{"compound": "C on O's site in a stack of monoclinic HfO2(001) between Ti3AlC(001) electrodes", "system": "interface #1, 9.2 Å from the electrode's outermost atomic layer, in the monoclinic phase of HfO2, CN = 3 (Hf), 7.5×10¹³/cm²", "method": "HSE06", "remark": "one site in one model; run without spin", "charge state q(EF = EF,electrode) [e]": -2, "number of electrons the electrode gains from the defect, from Bader analysis": -0.26, "shortest bond length of the C atom, to Hf [angstrom]": 2.090, "Bader charge on C [e]": -1.98}